Q: What does r2SCAN+U give for CaV2O4 (calcium vanadium oxide) (P2_1)?
A: The magnetic moment per atom is 0.00 Bohr magnetons per atom.

Task: estimate the r²SCAN result for LiThSbO (P4/nmm).
Answer: V/N 20.1 Å³/atom

Task: estimate the r²SCAN result for Cu3Al2 (P-3m1).
Answer: magnetic moment per atom 0.00 Bohr magnetons per atom

Task: estimate the r²SCAN result for sodium lutetium fluoride (Pnma).
Answer: heat of formation -3.95 eV per atom

Task: estimate the r2SCAN+U result for CuHg3O4 (copper mercury oxide) (P2_1/c).
Answer: incompressibility 62 GPa

Q: What does r2SCAN+rVV10 give for Ti4Ge2N7 (R-3m)?
A: The V/N is 10.4 Å³/atom.

Q: What does r²SCAN give for intermetallic CoCu3Al6 (P-3m1)?
A: The heat of formation is -0.31 eV per atom.

Q: What does r²SCAN give for K4Zn2Sn12Ge9 (potassium zinc tin germanide) (P4_2/mmc)?
A: The V/N is 28.7 Å³/atom.